AuBi3Fe (No. 11); r²SCAN; spin polarization ratio near the Fermi energy: -10.57 %; maximum local spin moment: 2.709 Bohr magnetons
AgScSnO4 (I-4); r²SCAN+D3(BJ); enthalpy of formation: -1.89 eV/atom